SrLaAsS (space group R3m), (11-20) surface, 4.3 Å film | GW (G₀W₀@PBEsol) | computed band gap: 3.02 eV
Mg2Hg3Zn2Te7 (space group P1), Ga substituting for Zn (site 1 of 2), 1 in 4 | DFT-r2SCAN | ΔE_sub: 1.02 eV
hexagonal GaNiPtSc (space group P-6m2, No. 187), (11-20) facet, 4.1-Å-thick slab | DFT-HSE06 | N(E) within ~0.2 eV of E_F: 0.490 states/eV per atom
orthorhombic Pt5Ti5Ge2Si3 (space group Imm2, No. 44), vanadium on the Ti site (site 1 of 3), substitution level 1/10 | r2SCAN+D3(BJ)-ATM | M_tot per cell: 1 Bohr magnetons | max. atomic spin moment m_s: 1.216 Bohr magnetons
Pd3Sn (space group I4/mmm), neutral H interstitial, 32-atom cell | AM05 | N(E) within ~0.4 eV of E_F: 0.391 states/eV per atom
triclinic Mo2NbTa2S10 (space group P1, No. 1), I on the S site (site 5 of 10), substitution level 1/20 | r2SCAN+D3(BJ) | cell length a: 3.286 Å | unit-cell parameter b: 6.457 Å | cell parameter along the c axis: 14.33 Å | average distance from the dopant site to its 3 nearest neighbors: 2.826 Å | per-atom volume change ΔV/V_0: 3.232 %
tetragonal V5S4 (space group I4/m, No. 87), Sn on the vanadium site (7-fold site), substitution level 1/15 | SOGGA | ΔE_sub: 4.94 eV
monoclinic In4S3Se3 (space group Cm, No. 8), neutral In-site vacancy (site 3 of 4), 30 atoms per supercell, pure elements as reference | PET-OMat-S (machine-learned potential) | formation energy: 3.72 eV
U3Si (space group I4/mcm), (101) surface, 4.8 Å film | DFT-HSE06 (remark: doubtful: it includes the strain energy of another functional's geometry) | surface energy: 1.67 J/m^2
Au5Cu7 (space group C2/m), neutral O interstitial, 36-atom cell | DFT-PBEsol | N(E) within ~0.4 eV of E_F: 0.290 states/eV per atom
orthorhombic Fe3B4 (space group Immm, No. 71), (010) facet, 7.4-Å-thick slab | GAM | N(E) within ~0.2 eV of E_F: 0.619 states/eV per atom | spin polarization P close to the Fermi level: -50.10 % | max. atomic spin moment m_s: 1.904 Bohr magnetons
orthorhombic CoMo5Ta6 (space group Immm, No. 71) | optB88-vdW | N(E) within ~0.4 eV of E_F: 0.652 states/eV per atom
triclinic AuPb2I7 (space group P-1, No. 2) | PET-OMAD-S (machine-learned potential) | cell volume per atom: 38.0 A^3/atom
monoclinic Ti5HfN5 (space group C2/m, No. 12) | OFR2 | N(E) within ~0.4 eV of E_F: 0.474 states/eV per atom
TaW2Mo5 (space group P42/mmc) | DFT-r2SCAN | cell length a: 6.341 Å | cell parameter along the c axis: 6.341 Å | density ρ: 13.39 g/cm3 | average distance from each atom to its closest neighbor: 2.737 Å | average nearest-neighbor distance around W (CN = 8): 2.737 Å
orthorhombic Sn2SrTe3 (space group Pmc2_1, No. 26), (110) facet, 8.0-Å-thick slab | DFT-HSE06 | EA: 3.30 eV